Simulation summary

Task: estimate the r2SCAN+rVV10 result for Fm-3m CaF2(110)/I-42d CaGeN2(110).
Answer: ideal work of separation 1.19 J m⁻², shortest film–substrate distance 2.02 Å and interface dipole potential step ΔV -0.889 eV

Task: estimate the r2SCAN+rVV10 result for Fm-3m NaBr(100)/R-3m CuGaO2(01-12).
Answer: ideal work of separation 0.386 J m⁻², shortest film–substrate distance 2.81 Å and interface dipole potential step ΔV -0.533 eV

Task: estimate the r2SCAN+rVV10 result for the Ir(001)/Sr-terminated SrZrO3(010) interface (remark: this method failed a lab check: a work of adhesion's change between two substrates).
Answer: ideal work of separation 1.41 J m⁻², work of adhesion (limited to the metal's work of cohesion) 1.41 J m⁻² and contact angle θ 127 deg

Q: What does r2SCAN+rVV10 with HSE06 band edges give for the Rh(001)/HfSiO4(101) interface?
A: The barrier height Φ_Bn is 3.90 eV.

Task: estimate the r2SCAN+rVV10 result for P-3m1 MgCl2(0001)/I-42d CuBSe2(101), lattice match 2.
Answer: ideal work of separation 0.210 J m⁻², shortest film–substrate distance 3.33 Å and interface dipole potential step ΔV -0.154 eV

Q: What does r2SCAN+rVV10 give for Fm-3m ZrN(100)/P6_3/mmc Os(0001)?
A: The ideal work of separation is 2.96 J m⁻², the shortest film–substrate distance is 2.33 Å and the work function of ZrN minus that of Os is -3.26 eV.

Q: What does r2SCAN+rVV10 give for P-6m2 WC(11-20)/Fd-3m C(111), lattice match 2?
A: The shortest film–substrate distance is 1.62 Å.

Task: estimate the r2SCAN+rVV10 result for I4/mcm KN3(001)/R-3m LaCuO2(11-20).
Answer: ideal work of separation 0.542 J m⁻², shortest film–substrate distance 2.66 Å and interface dipole potential step ΔV 1.86 eV

Task: estimate the r²SCAN result for ZnBeNi2 (P4/mmm).
Answer: mass density 7.87 g/cm³, signed distance to the hull of all other phases (positive above) 12 meV per atom, cohesive energy per atom 3.99 eV/atom and total density of states (TDOS) at E_F 0.26 per eV per atom

Task: estimate the r2SCAN+rVV10 result for P-6m2 GaSe(0001)/P-3m1 ZrSe2(0001).
Answer: ideal work of separation 0.295 J m⁻², shortest film–substrate distance 3.80 Å and interface dipole potential step ΔV -0.119 eV

Task: estimate the r2SCAN+rVV10 result for P6_3mc BeO(11-20)/P6_3mc CuI(10-10).
Answer: ideal work of separation 0.140 J m⁻², shortest film–substrate distance 2.14 Å and interface dipole potential step ΔV -0.289 eV

Q: What does r2SCAN+rVV10 give for P6/mmm ScB2(0001)/P6_3mc CdS(0001)A?
A: The shortest film–substrate distance is 2.46 Å and the interface dipole potential step ΔV is 0.152 eV.